Calculated properties

Formula; Space group; Case; Theory; Remark; Result
TaPt₂; Cmcm; r2SCAN-relaxed structure, c < b < a; PBEsol + Boltzmann transport with a constant mean free path; the same calculation in r2SCAN missed its lab check; "apparent carrier density from the size of the mean Hall coefficient at 295 K 5.08 ×10²² cm⁻³; Hall mobility at 295 K per nm of mean free path 0.784 cm²/(V s)"
diamond cubic Si; Fd-3m; iron–hydrogen defect pair (Feᵢ–Hᵢ), total spin moment of 2 μB in the +1 charge state and 3 μB in the 0 charge state, with a metastable structure in the 0 charge state; r²SCAN; such energies were too low in their lab check; "vertical photoionization energy (electron release from charge 0) 0.70 eV; vertical emission energy if radiative (hole capture at charge 0) 0.07 eV"
a-SiO₂ surface at a coverage of 4.1 OH/nm²; -; "band of the torsion of OH bonded to Si (mixed with the bend of OH bonded to Hf and Si; one mode per cell) at the reacting site before the step O-H* + (O)2HfCl2* → (O)3HfCl* + HCl (earlier: HfCl4 binds at O-H and loses Cl as HCl, then the grafted group loses Cl as HCl to another O-H), cell covering 1.5 square nanometres"; PBEsol; "such values missed their lab check in r2SCAN+rVV10; one small patch, and a learned potential made the glass"; harmonic wavenumber 509 cm-1
In substituting for one Si atom at a depth of 0.4 Å in Si-terminated TaSi₂(10-12); -; -; r2SCAN+rVV10 on rescaled rev-vdW-DF2 geometries; the same calculation in rev-vdW-DF2 missed its lab check on pure metals; "substitution energy (In taken from gaseous InH3 minus 3/2 H2, Si returned to solid Si) -1.83 eV; segregation energy (from the like site 4.2 Å deep, negative if this site is favored) -1.76 eV"
Sb in place of Si at the coincidence phase boundary where Si-terminated CoSi₂(111) meets Si-terminated 3C-SiC(111); -; one impurity atom per 1.10 nm², near-coincidence match of 9:13 surface cells, in-plane rotation 13.9°, misfit accommodated by straining SiC 1.5% and 1.5%; PBEsol; "the same calculation in r2SCAN missed its lab check; an idealized interface, with no sites tried inside the SiC"; Rice-Wang change in the work of separation per solute atom (negative if embrittling) (solute on the CoSi2 fracture surface) -1.81 eV
bare TiN (100) substrate; -; O atom (bonded to H and C, and to Ti of the surface) of intact adsorbed CF3COOH, surface coverage 0.86 nm⁻²; RPBE ΔSCF on r2SCAN+rVV10 geometries; "its lab check passed, but had no case like this; at best metastable, as a reacted form is lower"; core-level O 1s binding energy (from the Fermi level, calibrated to one measured line) 533.55 eV
a free-standing (100) film of 6 cation layers cut from antipolar orthorhombic (Pbca) HfO2; -; indexed on a 10.0 × 5.2 × 5.0 Å cell, with 1 × (O replaced by 2 F) on each face per 26 Å² cell; r2SCAN+rVV10; not checked against measurements; "change from the bulk in the spacing between cation layers 1 and 2 (counted from the surface, mean of both faces) 0.6 %; change from the bulk in the spacing between cation layers 2 and 3 (counted from the surface, mean of both faces) 0.1 %; change from the bulk in the spacing between cation layers 3 and 4 (counted from the surface, mean of both faces) 0.0 %"
low-density amorphous InGaZnO₄ (4.75 g/cm³); -; "O atom (bonded to 3 In and 1 Zn; 3.39 Å from the defect) at interstitial H (charge -1; as a hydroxyl; nearest metals Zn at 2.4 Å, In at 2.7 Å, In at 2.8 Å, Zn at 2.9 Å and In at 2.9 Å)"; LAK on r2SCAN geometries; "such values missed their lab check; a learned potential made the glass; metals trap two of the electrons, and in HSE06 such forms are almost never as stable as charge +1; includes a lasting rearrangement of the glass"; quadrupole coupling C_Q of ¹⁷O -2.45 MHz
surface-bound Ru(c-C(CH₂CH₂)CHCHCHCH) on Ru (10-11); -; -; RPBE//rev-vdW-DF2; the same calculation in rev-vdW-DF2 missed its lab check; formation energy (against Ru(s), CH4(g) and H2(g)) 7.83 eV
polar orthorhombic (Pca21) Hf0.5Zr0.5O2 with La on 6.25% of the cation sites and F on 3.12% of the anion sites; -; stress-free, one quasi-random Hf15Zr15La2O62F2 cell, uniform polarization reversal with oxygen crossing the cation planes, through Pbcm; HSE06 on r2SCAN+rVV10 geometries; -; computed band gap (at the transition state) 5.53 eV
aqueous cleavage of the Si-O bond of Si(CH3)(OH)2-OSiH3 (a cluster model of a low-k organosilicate) by NH2OH (by its O); -; 1 M etchant, 3 more waters treated explicitly, associative channel; ωB97M-V/SMD//B3LYP-D4; this method missed its lab check; "electronic energy of the reactant complex relative to the separated reactants -38.0 kJ/mol; electronic energy of the first transition state relative to the separated reactants (Si-O forms) -11.0 kJ/mol; electronic energy of the intermediate relative to the separated reactants (adduct) -22.4 kJ/mol; electronic energy of the second transition state relative to the separated reactants (Si-O breaks) 31.2 kJ/mol; electronic energy of the product complex relative to the separated reactants -21.4 kJ/mol"
polar orthorhombic (Pca21) ZrO2 with N on 3.12% of the anion sites and H on 3.12% of the anion sites; -; fully relaxed Zr₃₂O₆₀N₂H₂ supercell, single-domain, x_1 along the long axis and x_3 along P, with P referenced to fluorite; HSE06; not checked against measurements; "piezoelectric constant e33 -1.00 C/m²; piezoelectric constant e31 -1.76 C/m²; piezoelectric constant e32 -1.63 C/m²; piezoelectric constant e15 -0.28 C/m²; piezoelectric constant e24 0.58 C/m²"